Calculated properties

formula  symmetry  system  method  remark  result
dysprosium aluminum silicide DyAl2Si2  P-3m1  (10-11)-oriented surface, 12.6 Å thick film  PBEsol  not the ground state  magnetic moment per atom 0.91 Bohr magnetons per atom
intermetallic Pt2CuAl  P4/mmm  Cd atom occupying a Cu lattice site (Cd_Cu), 1-in-8 replacement  r2SCAN  -  substitution energy 0.55 eV
intermetallic CePdIn4  Cmcm  -  PBEsol+D3(BJ)  doubtful: differences from other cells or methods may come from unequal k-meshes, smearings or other settings  spin polarization near E_F 57.60 %
intermetallic CaY2Zn2  P4/mbm  (100)-oriented surface, 12.3 Å thick film  PET-OMAD-S (machine-learned potential)  -  surface energy γ 0.91 J/m²
Ag2 As1 Cu1 O4  P1  Hg atom occupying an Ag lattice site (Hg_Ag) (8-fold site), 1-in-10 replacement  AM05  doubtful: a missing or small moment may come from starting with too little spin, or none  theoretical maximum bandgap in the neighbourhood of the Fermi energy 0.428 eV; theoretical gap between the highest occupied and lowest unoccupied levels 0.000 eV
Rh2Cu5  P-1  Au substituting for Cu (next to 8 Cu and 4 Rh), 1 in 20  LDA  doubtful: it includes the strain energy of another functional's geometry  substitution energy 0.22 eV
intermetallic Zr4PtCu  P4/mmm  neutral Zr-site vacancy (V_Zr) (14-fold site), 24-atom supercell, elemental reference states  HSE06  doubtful: it includes the strain energy of another functional's geometry  ΔE_f 3.45 eV
L12 Pt3Sn  -  (311)-oriented surface, 4.8 Å thick film  LDA  -  electronic DOS in a window of about ±0.2 eV centered on the Fermi energy 0.712 states/eV per atom